Calculated properties

r²SCAN predicts that a VSn$_{2}$/ZnO(10-10) Schottky contact has a γ$_{int}$ of 0.80 J/m^2.
r²SCAN predicts that a Mg$_{2}$Er/ZnO(0001) Schottky contact has a γ$_{int}$ of -7.55 J/m^2.
r²SCAN gives Ni2B on Ge(110) a γ$_{int}$ of 0.93 J/m^2.
r²SCAN gives Pt3Ga on AlN(000-1) a γ$_{int}$ of 1.52 J/m^2.
r²SCAN predicts that Pt7Cu on GaN(10-10) has a γ$_{int}$ of 1.54 J/m^2.
r²SCAN gives an α-FeSi$_{2}$/diamond(001) Schottky contact a γ$_{int}$ of 1.75 J/m^2.
r²SCAN predicts that a Ni$_{2}$Ga$_{3}$/4H-SiC(000-1) Schottky contact has a γ$_{int}$ of 2.08 J/m^2.
r²SCAN gives a Sb/InP(001) Schottky contact a γ$_{int}$ of 0.49 J/m^2.
r²SCAN predicts that a Ca/AlGaSb$_{2}$(110) Schottky contact has a γ$_{int}$ of -2.54 J/m^2.
r²SCAN predicts that a TaSi$_{2}$/Si(111) Schottky contact, with segregated P has a γ$_{int}$ of 1.61 J/m^2.
r²SCAN gives MoSi2 on Si(001), with segregated Zn a γ$_{int}$ of 1.75 J/m^2.
r²SCAN gives a NiZn/diamond(001) Schottky contact a γ$_{int}$ of 3.33 J/m^2.
r²SCAN predicts that a Nb$_{4}$N$_{5}$/CdZnTe$_{2}$(001) Schottky contact has a γ$_{int}$ of 1.34 J/m^2.
r²SCAN predicts that a RhSi/Si(001) Schottky contact, with segregated As has a γ$_{int}$ of 1.28 J/m^2.
r²SCAN gives a MoNi$_{3}$/AlGaN$_{2}$(000-1) Schottky contact a γ$_{int}$ of 2.01 J/m^2.
r²SCAN gives a TaSi$_{2}$/BeTe(110) Schottky contact a γ$_{int}$ of 1.53 J/m^2.